4H-SiC, complex of Al on the Si site and vanadium on the Si site, 4H polytype, charge -1, spin 1/2, on the hexagonal site of Si and the quasi-cubic site of Si, about Cs symmetry, nucleus: V with 4 C at 1.92 to 1.98 Å, part of the defect and with the most spin by HSE (remark: transition-metal guests' couplings missed their lab check; the orbital term is left out, and may be large) → A(⁵¹V) principal value (smallest in magnitude) 28.8 MHz, intermediate-magnitude principal value of the ⁵¹V hyperfine tensor 30.5 MHz, principal ⁵¹V hyperfine coupling constant of largest magnitude -251 MHz, core-polarization contribution to the isotropic ⁵¹V hyperfine coupling constant -251 MHz